Simulation summary

Task: estimate the r²SCAN result for Ni2PdP (Cmcm).
Answer: elastic constant (C11) 266 GPa, elastic constant (C12) 152 GPa, elastic constant (C13) 182 GPa, elastic constant (C22) 274 GPa, elastic constant (C23) 158 GPa and elastic constant (C33) 295 GPa

Q: What does r²SCAN give for V4AuZnC2 (P-6m2)?
A: The mean Bader basin volume (V) is 9.4 Å³, the mean Bader basin volume (Au) is 20.5 Å³, the mean Bader basin volume (Zn) is 17.4 Å³ and the mean Bader basin volume (C) is 10.5 Å³.